DFT results

At the PBEsol level, the RP-type layered perovskite Sr5Zr4O13 (Cmc2_1 (No. 36), relaxed to zero stress, a ≤ b along the ideal RP parent axes) (remark: not checked against measurements) shows a mean metal–anion–metal bridging angle between octahedra of 155.7 deg and a greatest deviation of any interaxial angle from 90° of 0.3 deg.

According to PBEsol, perovskite CaTiO3 with 2 Bi for Ca and 1 Ca vacancy in 8 formula units (lowest arrangement found, stress-free, space group Pm, pseudocubic axes a ≤ b ≤ c) (remark: not checked against measurements; the perovskite cell's tilts and polarity may come from its cation order) has a mean metal–anion–metal bridging angle between octahedra of 154.1 deg and a greatest deviation of any interaxial angle from 90° of 1.1 deg.